Simulation summary

formula	space group	case	method	remark	result
quartz (SiO2)	P3221	interstitial F (F_i), charge -1, atom: O with 2 Si at 1.58 to 1.73 Å, 3.4 Å from the defect	r2SCAN ΔSCF	such values missed their lab check	O 1s core-level shift relative to the perfect crystal -2.30 eV; initial-state contribution to the O 1s core-level shift relative to the perfect crystal -2.14 eV; final-state contribution to the O 1s core-level shift relative to the perfect crystal -0.16 eV
non-crystalline Ga2O3	-	O atom (neighbours Ga at 1.90 Å (which has 5 O), Ga at 1.97 Å (3 O), Ga at 2.17 Å (5 O); 3.02 Å from the defect) at interstitial H (charge -1; as H on metal; nearest metals Ga at 1.5 Å, Ga at 2.3 Å, Ga at 3.0 Å, Ga at 3.4 Å and Ga at 3.5 Å)	r2SCAN ΔSCF	not checked against measurements; a learned potential made the glass; usually not the lowest form at this charge; includes a lasting rearrangement of the glass; without the cell's charged background, about 0.2 eV higher per unit of positive charge	oxygen 1s core-level binding energy minus its mean value in the film without defects -0.32 eV
a-GaZnO (Ga:Zn = 2:1)	-	O atom (neighbours Ga at 1.84 Å (which has 4 O), Ga at 1.84 Å (4 O), Zn at 2.05 Å (4 O); 2.13 Å from the defect) at an O vacancy (charge +2; the missing O was bonded to 1 Ga and 2 Zn; nearest metals Ga at 1.9 Å, Zn at 2.9 Å, Ga at 2.9 Å, Zn at 3.0 Å and Zn at 3.1 Å)	LAK ΔSCF on r2SCAN geometries	not checked against measurements; a learned potential made the glass; without the cell's charged background, about 0.2 eV higher per unit of positive charge	oxygen 1s core-level binding energy minus its mean value in the film without defects 0.27 eV
underdense amorphous InGaZnO4 of density 5.24 g/cm³	-	O atom (neighbours Zn at 1.93 Å (which has 3 O), In at 2.11 Å (5 O), In at 2.14 Å (5 O); 3.42 Å from the defect) at an O vacancy (charge +2; the missing O was bonded to 2 Ga and 1 Zn; nearest metals Ga at 2.2 Å, Zn at 2.3 Å, Ga at 2.6 Å, Zn at 3.0 Å and Ga at 3.3 Å)	r2SCAN ΔSCF	not checked against measurements; a learned potential made the glass; the structure isn't a minimum in HSE06; includes a lasting rearrangement of the glass; without the cell's charged background, about 0.2 eV higher per unit of positive charge	oxygen 1s core-level binding energy minus its mean value in the film without defects -1.04 eV
TaN(001)/a-HfO2/TaN(001) stack with 4.8 extra O atoms per nm²	-	O atom (bonded to 2 Ta at 2.16 to 2.23 Å and 2 Hf at 2.22 to 2.31 Å; 1.8 Å from the defect's centre; 1.9 Å into the amorphous HfO2 from the electrode's outer plane) at an O vacancy (2.0 Å into the amorphous HfO2 from the electrode's outer plane) in a stack	LAK ΔSCF on r2SCAN geometries	atoms' shifts narrowly missed their lab check; one small model of the interface; the stack has a lower, rebuilt form; includes a wider rearrangement of the stack; atoms move off their sites; a lower structure may be missing; the shift's zero is unsure by a few tenths of an eV	O 1s XPS chemical shift from the mean binding energy 3–5.5 Å from the metal electrode in defect-free amorphous HfO2 -0.38 eV
amorphous In-Ga-Zn oxide (In:Ga:Zn = 1:3:2)	-	O atom (neighbours Ga at 1.83 Å (which has 3 O), Zn at 1.89 Å (4 O), Zn at 2.08 Å (4 O); 2.8 Å from the defect) at an O vacancy holding two H (charge 0; as two H on metals; the missing O was bonded to 2 Ga and 1 Zn; nearest metals Ga at 1.7 Å, Zn at 2.0 Å, Ga at 2.0 Å, Ga at 3.1 Å and In at 3.4 Å)	HSE06 ΔSCF on r2SCAN geometries	not checked against measurements; a learned potential made the glass	oxygen 1s core-level binding energy minus its mean value in the film without defects -0.29 eV
a-InZnO (In:Zn = 1:3)	-	O atom (of a hydroxyl; neighbours Zn at 1.97 Å (which has 4 O), Zn at 2.07 Å (4 O), Zn at 2.15 Å (4 O); H at 1.006 Å; 1.01 Å from the defect) at interstitial H (charge +1; as a hydroxyl; nearest metals Zn at 2.4 Å, Zn at 2.5 Å, Zn at 2.6 Å, In at 2.7 Å and Zn at 2.8 Å)	LAK ΔSCF on r2SCAN geometries	a learned potential made the glass; includes a lasting rearrangement of the glass; without the cell's charged background, about 0.2 eV higher per unit of positive charge	oxygen 1s core-level binding energy minus its mean value in the film without defects 1.67 eV
hydroxylated m-HfO2(-111) with terminal and bridging OH coverages of 2.3 and 2.3 nm⁻²	-	O atom (bonded to H and C, and to Hf of the surface; donating an H bond to O) of intact adsorbed CF3COOH, at a coverage of 0.76/nm²	HSE06 ΔSCF on r2SCAN+rVV10 geometries	not checked against measurements; at best metastable, as a reacted form is lower; a bond of the surface opens	O 1s binding energy shift relative to O bonded to H and C in gas-phase CF3COOH -3.72 eV
amorphous In-Ga-Zn oxide (In:Ga:Zn = 3:1:2)	-	O atom (neighbours Ga at 1.88 Å (which has 5 O), Zn at 2.08 Å (5 O), In at 2.09 Å (5 O), Zn at 2.19 Å (5 O); 3.2 Å from the defect) at an O vacancy holding one H (charge +1; as H on metal; the missing O was bonded to 3 In; nearest metals In at 2.1 Å, In at 2.2 Å, In at 2.6 Å, Zn at 3.3 Å and Zn at 3.5 Å)	r2SCAN ΔSCF	not checked against measurements; a learned potential made the glass; without the cell's charged background, about 0.2 eV higher per unit of positive charge	oxygen 1s core-level binding energy minus its mean value in the film without defects 0.16 eV
bare InP(110) surface	-	O atom (bonded to C, and to In of the surface) of intact adsorbed acetic acid, at a coverage of 0.68/nm²	PBEsol ΔSCF on r2SCAN+rVV10 geometries	not checked against measurements; less sure, as electrons probably drifted into a level that the hole pulls down	EB(O 1s) − EB(O 1s, O bonded to C in AcOH gas) -0.70 eV
SiO2 on Si(001) under 1.5% biaxial tension	-	O atom (bonded to 2 Si at 1.63 to 1.65 Å with an angle of 132°; 3.1 Å from the defect's centre; 1.4 Å into the amorphous SiO2 from the interface) at a Si dangling bond (backed by three Si, a centre of the Pb family) (charge 0; spin moment 1 μB; 0.9 Å into the Si from the interface) in a stack	r2SCAN ΔSCF on HSE06 geometries	atoms' shifts narrowly missed their lab check; one small model of the interface; the mean of any spin-split line	O 1s binding energy shift with respect to the same atom without the defect -0.03 eV
bare TiN(100) surface	-	O atom (bonded to S) of intact adsorbed MeSO3H, at a coverage of 0.86/nm²	PBEsol ΔSCF on r2SCAN+rVV10 geometries	not checked against measurements; at best metastable, as a reacted form is lower; the hole is probably overscreened in this small cell; a charge-transfer final state, so the main line may lie higher	core-level O 1s binding-energy shift (relative to O bonded to S in gaseous MeSO3H, after adding the adsorbate-free surface's work function) -1.77 eV
wurtzite ZnO	P63mc	substitutional Cd impurity at the Zn site (Cd_Zn), charge 0, atom: O with 3 Zn at 1.95 to 1.96 Å and 1 Cd at 2.16 Å, 2.2 Å from the defect	PBEsol ΔSCF on r2SCAN geometries	such values missed their lab check	O 1s core-level shift relative to the perfect crystal -0.18 eV
hexagonal La2O3	-	La vacancy (V_La), charge -3, atom: O with 3 La at 2.29 to 2.32 Å, 2.5 Å from the defect	HSE06 ΔSCF on r2SCAN geometries	such values missed their lab check	O 1s binding energy shift with respect to the corresponding site in the pristine bulk -0.76 eV; O 1s core-level shift with respect to the site-averaged pristine bulk value -0.63 eV
bare GaN(10-10) surface	-	O atom (bonded to H and C, and to Ga of the surface; donating an H bond to N) of intact adsorbed EtOH, at a coverage of 1.01/nm²	r2SCAN ΔSCF on r2SCAN+rVV10 geometries	not checked against measurements; at best metastable, as a reacted form is lower	core-level O 1s binding-energy shift (relative to O bonded to H and C in gaseous EtOH) -1.41 eV; initial-state part of the O 1s shift (relative to O bonded to H and C in gaseous EtOH) 1.30 eV; final-state (screening) part of the O 1s shift (relative to O bonded to H and C in gaseous EtOH) -2.71 eV
bixbyite In2O3	Ia-3	O vacancy (V_O), charge +2, atom: O with 4 In at 2.06 to 2.43 Å, 2.8 Å from the defect	r2SCAN ΔSCF	such values missed their lab check	O 1s core-level shift relative to the perfect crystal 0.86 eV; initial-state contribution to the O 1s core-level shift relative to the perfect crystal 0.99 eV; final-state contribution to the O 1s core-level shift relative to the perfect crystal -0.13 eV
a-HfO2 on monolayer MoS2	-	O atom (bonded to 5 Hf at 2.10 to 2.71 Å; 4.4 Å from the defect's centre; 4.7 Å into the amorphous HfO2 from the interface) at an O vacancy (charge +2; 2.1 Å into the amorphous HfO2 from the interface) in a stack	r2SCAN ΔSCF on HSE06+D3(BJ) geometries	atoms' shifts narrowly missed their lab check; one small model of the interface	O 1s core-level shift with respect to the mean binding energy in the interior of a-HfO2 without the defect 0.14 eV
a-InZnO (In:Zn = 1:1)	-	O atom (of a hydroxyl; neighbours In at 2.09 Å (which has 5 O), Zn at 2.21 Å (5 O), In at 2.24 Å (6 O); H at 1.005 Å; 1.0 Å from the defect) at interstitial H (charge +1; as a hydroxyl; nearest metals In at 2.5 Å, In at 2.7 Å, In at 2.7 Å, Zn at 2.8 Å and Zn at 2.9 Å)	r2SCAN ΔSCF	a learned potential made the glass; includes a lasting rearrangement of the glass; without the cell's charged background, about 0.2 eV higher per unit of positive charge	oxygen 1s core-level binding energy minus its mean value in the film without defects 1.46 eV
amorphous In-Ga-Zn oxide (In:Ga:Zn = 4:2:3)	-	O atom (neighbours Zn at 1.93 Å (which has 3 O), Zn at 2.02 Å (4 O), In at 2.17 Å (4 O), In at 2.18 Å (5 O); 2.6 Å from the defect) at an O vacancy holding one H (charge +1; as H on metal; the missing O was bonded to 2 In and 1 Zn; nearest metals In at 2.0 Å, Zn at 2.1 Å, In at 2.1 Å, Ga at 3.5 Å and In at 3.5 Å)	HSE06 ΔSCF on r2SCAN geometries	not checked against measurements; a learned potential made the glass; without the cell's charged background, about 0.2 eV higher per unit of positive charge	oxygen 1s core-level binding energy minus its mean value in the film without defects 0.63 eV
bare RuAl(110) surface	-	O atom (bonded to S, and to Al of the surface) of intact adsorbed SO2, at a coverage of 1.00/nm²	r2SCAN ΔSCF on r2SCAN+rVV10 geometries	not checked against measurements	O 1s BE shift (after adding the work function of the surface without adsorbates, reference: O attached to S in SO2 vapor) -4.94 eV; O 1s binding-energy shift excluding final-state relaxation, relative to O bound to S in gaseous SO2 and aligned to the vacuum level by adding the adsorbate-free work function -1.08 eV; final-state component ΔE_final of the O 1s shift from O bonded to S in SO2 gas, after addition of the work function of the surface without adsorbate -3.86 eV
amorphous multicomponent oxide with In, Ga and Zn cations in a mole ratio of 2:1:1	-	O atom (neighbours Ga at 1.82 Å (which has 4 O), Zn at 1.99 Å (4 O), In at 2.09 Å (5 O); 2.85 Å from the defect) at an O vacancy (charge +2; the missing O was bonded to 2 In and 1 Ga; nearest metals In at 2.2 Å, Ga at 2.9 Å, Zn at 3.2 Å, In at 3.4 Å and Ga at 3.8 Å)	HSE06 ΔSCF on r2SCAN geometries	not checked against measurements; a learned potential made the glass; without the cell's charged background, about 0.2 eV higher per unit of positive charge	oxygen 1s core-level binding energy minus its mean value in the film without defects 0.28 eV
a-InGaO (In:Ga = 3:1)	-	O atom (neighbours In at 2.02 Å (which has 4 O), In at 2.06 Å (6 O), In at 2.22 Å (6 O); 3.05 Å from the defect) at an O vacancy holding one H (charge +1; as H on metal; the missing O was bonded to 3 In and 1 Ga; nearest metals Ga at 1.8 Å, In at 2.3 Å, In at 2.4 Å, In at 2.8 Å and In at 3.7 Å)	r2SCAN ΔSCF	not checked against measurements; a learned potential made the glass; without the cell's charged background, about 0.2 eV higher per unit of positive charge	oxygen 1s core-level binding energy minus its mean value in the film without defects 0.33 eV
bare Ru(0001)	-	O atom (bonded to Ru, and to 3 Ru of the surface) of intact adsorbed RuO4, coverage 0.99 per nm²	r2SCAN ΔSCF on r2SCAN+rVV10 geometries	not checked against measurements; partly dissociated, with a bond stretched by over 18%; at best metastable, as a reacted form is lower	O 1s BE shift (after adding the work function of the surface without adsorbates, reference: O attached to Ru in RuO4 vapor) -3.87 eV; O 1s binding-energy shift excluding final-state relaxation, relative to O bound to Ru in gaseous RuO4 and aligned to the vacuum level by adding the adsorbate-free work function -0.53 eV; final-state component ΔE_final of the O 1s shift from O bonded to Ru in RuO4 gas, after addition of the work function of the surface without adsorbate -3.34 eV
rutile SnO2	-	substitutional Sb impurity at the Sn site (Sb_Sn), charge +1, atom: O with 1 Sb at 2.00 Å and 2 Sn at 2.11 Å, 2.0 Å from the defect	HSE06 ΔSCF on r2SCAN geometries	such values missed their lab check	O 1s core-level shift relative to the perfect crystal 0.78 eV
amorphous multicomponent oxide with In, Ga and Zn cations in a mole ratio of 1:2:1	-	O atom (neighbours Ga at 1.85 Å (which has 5 O), Zn at 1.91 Å (4 O), In at 2.13 Å (7 O)), quenched, defect-free, sample ID 2	LAK ΔSCF on r2SCAN geometries	not checked against measurements; a learned potential made the glass	oxygen 1s core-level binding energy minus its mean value in the film without defects -0.68 eV
α-Al2O3	-	substitutional Pd impurity at the Al site (Pd_Al), charge -3, atom: O with 3 Al at 1.76 to 1.82 Å and 1 Pd at 2.10 Å, 2.1 Å from the defect	HSE06 ΔSCF on r2SCAN geometries	such values missed their lab check	O 1s core-level shift relative to the perfect crystal -2.11 eV
a-La2O3 on a-SiO2	-	O atom (bonded to 2 Si at 1.64 to 1.66 Å and 1 La at 2.78 Å; 0.5 Å into the amorphous SiO2 from the interface) in a stack	HSE06 ΔSCF	atoms' shifts narrowly missed their lab check; one small model of the interface; includes this model's interface dipole	O 1s core-electron binding energy shift (ΔCEBE), with the a-La2O3 interior average set to zero 3.70 eV
monoclinic HfO2(010) sandwiched between TiN(001) electrodes with an excess of 3.7 O atoms/nm²	-	added O atom (bonded to 2 Hf at 2.03 to 2.17 Å and 2 Ti at 2.07 to 2.51 Å; 2.0 Å into the monoclinic HfO2(010) from the electrode's outer plane) at interstitial O (2.0 Å into the monoclinic HfO2(010) from the electrode's outer plane) in a stack	LAK ΔSCF on r2SCAN geometries	atoms' shifts narrowly missed their lab check; one small model of the interface; includes a wider rearrangement of the stack; the shift's zero is unsure by a few tenths of an eV	O 1s core-level shift relative to the mean binding energy 3 to 5.5 Å from the metal in defect-free monoclinic HfO2(010) -0.74 eV
amorphous multicomponent oxide with In, Ga and Zn cations in a mole ratio of 2:1:2	-	O atom (neighbours Zn at 1.98 Å (which has 4 O), Zn at 2.03 Å (5 O), In at 2.15 Å (6 O), In at 2.23 Å (5 O); 2.99 Å from the defect) at interstitial H (charge -1; as H on metal; nearest metals Zn at 1.8 Å, In at 1.8 Å, Zn at 3.0 Å, Ga at 3.0 Å and In at 3.0 Å)	LAK ΔSCF on r2SCAN geometries	not checked against measurements; a learned potential made the glass; usually not the lowest form at this charge; includes a lasting rearrangement of the glass; without the cell's charged background, about 0.2 eV higher per unit of positive charge	oxygen 1s core-level binding energy minus its mean value in the film without defects -0.32 eV
HfO2 on (001) silicon	-	O atom (bonded to 3 Hf at 2.03 to 2.11 Å; 2.6 Å from the defect's centre; 5.2 Å into the amorphous HfO2 from the interface) at an O vacancy (charge 0; 4.2 Å into the amorphous HfO2 from the interface) in a stack	HSE06 ΔSCF	atoms' shifts narrowly missed their lab check; one small model of the interface	O 1s core-level shift with respect to the mean binding energy in the interior of a-HfO2 without the defect 0.31 eV
amorphous multicomponent oxide with In, Ga and Zn cations in a mole ratio of 5:1:6	-	O atom (of a hydroxyl; neighbours Zn at 2.05 Å (which has 4 O), Zn at 2.06 Å (5 O), In at 2.18 Å (6 O); H at 0.999 Å; 1.0 Å from the defect) at interstitial H (charge -1; as a hydroxyl; nearest metals Zn at 2.4 Å, Zn at 2.5 Å, Zn at 2.5 Å, Ga at 2.7 Å and In at 2.8 Å)	LAK ΔSCF on r2SCAN geometries	a learned potential made the glass; it may ionize in a larger cell; metals trap two of the electrons, and in HSE06 such forms are almost never as stable as charge +1; includes a lasting rearrangement of the glass; without the cell's charged background, about 0.2 eV higher per unit of positive charge	oxygen 1s core-level binding energy minus its mean value in the film without defects 0.67 eV
a-GaZnO (Ga:Zn = 1:5)	-	O atom (of those within 4 Å) whose 1s level changes most at an O vacancy (charge 0)	r2SCAN ΔSCF	not checked against measurements; a learned potential made the glass	O 1s ⟨ΔEb⟩ over 8 sites (zero at the mean O binding energy of the film without defects) -0.27 eV; ΔBE(O 1s) relative to the O mean in the defect-free film (min of 8 sites) -0.84 eV; maximum ΔEB(O 1s) over 8 sites, referenced to the mean for O in the defect-free film 0.34 eV; 1σ spread of the O 1s core-level binding-energy shift over 8 sites 0.38 eV